With DFT-r2SCAN, we obtain for S substituting for Si at the coincidence interface of tetragonal MoSi2(110) with Ru(0001) (substituting for Si 3.4 Å from the interface plane, one solute atom per 1.24 nm², matched at 7:19 surface cells, rotated by 4.2°, Ru strained by 1.6% and 1.3%) (remark: not checked against measurements; an idealized interface, with no sites tried inside the Ru) an E$_{seg}$ vs. substitutional solute in bulk MoSi$_{2}$ (E$_{seg}$ < 0: segregation favored) of -0.88 eV.

With DFT-r2SCAN, we obtain for an O atom (bonded to 2 Ga and 1 Zn at 1.81 to 1.96 Å) (the higher in coupling of 2 such) in amorphous InGaZnO$_{4}$ with a low mass density of 4.75 g cm⁻³ (pristine structure from quench run 5) (remark: such values missed their lab check; a learned potential made the glass) an electric quadrupole coupling constant C_Q of the O-17 nucleus of 5.05 MHz and a quadrupole asymmetry parameter η of 0.63.

With DFT-r2SCAN, we obtain for an In atom (bonded to 6 O; 2.70 Å from the defect) at interstitial H (charge -1; as a hydroxyl; nearest metals Ga at 2.7 Å, In at 2.7 Å, In at 2.8 Å, In at 2.9 Å and In at 3.1 Å) in a-InGaZnO (In:Ga:Zn = 2:2:1) (remark: not checked against measurements; a learned potential made the glass; metals trap two of the electrons, and in HSE06 such forms are almost never as stable as charge +1; without the cell's charged background, about 0.2 eV higher per unit of positive charge; with the core hole its sign may differ) a ΔE$_{B}$(In 1s, initial state) with respect to the pristine-film In average of -0.07 eV and an initial-state contribution to the In 1s binding energy shift, referenced to the same atom with no defect present of 0.27 eV.

Calculations on the recoil ejection of CuBr from the surface of Br/Cu(111) at a coverage of 1.5 atoms/nm² (kick along the outward normal to the group CuBr as a whole with ligands that it shared with its neighbours, which has 9 Cu-Cu and 2 Br-Cu bonds to the surface and whose Cu lies 2.02 Å below the highest atom, 0.66 nm² cell at 0 K, one trajectory after a recoil of 5.29 eV) with r²SCAN molecular dynamics yield an attractive force drawing CuBr back to the surface after 217.18 fs of 0.45 eV/Å and an attractive force drawing CuBr back to the surface after 282.95 fs of 0.29 eV/Å.

Calculations on the gas-phase reaction e + GeF → Ge⁺ + F + 2e with PBE0-D3(BJ)//ωB97X-D3(BJ) (remark: not checked against measurements) yield a thermochemical reaction threshold ΔE(0 K) of 13.00 eV.

Calculations on the reaction O-MoCl4* + H2O + H2O → O-MoCl3(OH)* + HCl + H2O (co-reactant's ligand exchange; following O-H* + MoCl5 → O-MoCl4* + HCl; the grafted Mo is bonded to one O of the surface) on α-cristobalite SiO$_{2}$(101) with 4.9 single Si-OH groups per nm² (1.63 nm² simulation cell) with r²SCAN+rVV10 (remark: the saddle may be that of another motion) yield a zero-point correction to the activation barrier (from an intermediate) of -0.09 eV and a ZPE correction to the transition state energy, referenced to the separated reactants of 0.07 eV.

Calculations on an O vacancy with added 2 F (charge 0; 2.9 Å into the amorphous InGaZnO4 from the interface; nearest its centre are F at 1.1 Å, F at 1.3 Å and Ga at 2.0 Å) in a stack of amorphous InGaZnO$_{4}$ with an amorphous SiO$_{2}$ overlayer (model #2) with PBEsol on HSE06 geometries (remark: atoms' shifts narrowly missed their lab check; one small model of the interface; includes a wider rearrangement of the stack) yield a defect-induced O 1s core-level binding energy shift (initial-state approximation, single atom at 3.3 Å from the defect centre, highest-valued of 3 groups there) of 0.07 eV, an initial-state O 1s XPS shift produced by the defect at a single atomic site 3.4 Å from its center of 0.26 eV, an initial-state Zn 2p XPS shift produced by the defect at a single atomic site 3.4 Å from its center of 0.07 eV, an initial-state O 1s XPS shift produced by the defect at a single atomic site 3.8 Å from its center of -0.01 eV, an initial-state O 1s XPS shift produced by the defect at a single atomic site 3.9 Å from its center of 0.18 eV and a mean initial-state O 1s core-electron binding energy shift (ΔCEBE) induced by the defect on 2 atoms lying 4.0 Å from its centre of -0.14 eV.

With optB88-vdW//r²SCAN+rVV10, we obtain for the reaction N-H* + Hf(NMe2)4 → N-Hf(NMe2)3* + HNMe2 (Hf(NMe2)4 = tetrakis(dimethylamido)hafnium) at a full inhibitor layer of pivalic acid (bound by tBuCOOH + NH2* → C5H9O2* + NH3; 3.4 per nm²), less one molecule per cell, on amorphous Si$_{3}$N$_{4}$ with 4.3×10¹⁴ cm⁻² NH$_{2}$ and 4.3×10¹⁴ cm⁻² NH (1.16 nm² periodic slab model) (remark: not checked against measurements; its edge-sharing tetrahedra may be unusually reactive; one patch of a glass that a learned potential made; the slab has a lower form) a transition-state energy relative to the separated reactants of 1.54 eV, a reaction barrier from the adsorbed state of 2.62 eV, a TS energy on the inhibited surface relative to that on the uninhibited surface, each at its best site of 2.48 eV, a reaction energy with the products still adsorbed, referenced to the separated reactants of 1.15 eV and a reaction energy including product desorption, relative to the separated reactants of 0.88 eV.

With r²SCAN ΔSCF on r²SCAN+rVV10 geometries, we obtain for a C atom (in C2H5O; bonded to 2 H, O and C) of reacted EtOH (split into C2H5O (on Ta) and H (on Ta)) on bare Ta(110) surface (areal coverage of 0.81 per square nanometer) (remark: not checked against measurements; other products may be lower) a core-level C 1s binding-energy shift (relative to C bonded to 2 H, O and C in gaseous EtOH, after adding the adsorbate-free surface's work function) of -1.11 eV, an initial-state part of the C 1s shift (relative to C bonded to 2 H, O and C in gaseous EtOH, after adding the adsorbate-free surface's work function) of 1.66 eV and a final-state (screening) part of the C 1s shift (relative to C bonded to 2 H, O and C in gaseous EtOH, after adding the adsorbate-free surface's work function) of -2.77 eV.

Calculations on Ir(111) with adsorbed cyclo-C(CH$_{2}$CH$_{3}$)CH$_{2}$CH$_{2}$CH$_{2}$CH with detailed balance with unit sticking on rev-vdW-DF2 (remark: this method missed its lab check on binding energies) yield a log₁₀ of the desorption rate coefficient in s⁻¹ at 200 °C of 2.8, a log₁₀ of the desorption rate coefficient in s⁻¹ at 300 °C of 5.6 and a log₁₀ of the desorption rate coefficient in s⁻¹ at 400 °C of 7.5.

Calculations on a Ge substitutional on Sb in zinc-blende GaSb (defect charge -1, concentration 1e20 cm⁻³, carrier-phonon scattering not included) with r²SCAN + T-matrix and Boltzmann transport (remark: this method missed its lab check on dopants that give free carriers; the defect's scattering is probably a little low) yield a lattice thermal conductivity at 300 K with defect scattering from force-constant changes only of 33.9 W/m·K.

With DFT-HSE06, we obtain for B on C's site next to B on C's site in 4H-SiC (P63mc) (4H polytype, charge -1, spin 1/2, on the quasi-cubic site of C and the quasi-cubic site of C, about Cs symmetry, nucleus: Si with 3 C at 1.89 to 1.90 Å and 1 B at 1.92 Å, 1.92 Å from the atom with the most spin, mean of 2 alike) (remark: the isotropic part lacks core polarization) an isotropic part of the ²⁹Si hyperfine tensor of 13.5 MHz and a ²⁹Si anisotropic hyperfine parameter b (with A∥ = a + 2b) of 0.43 MHz.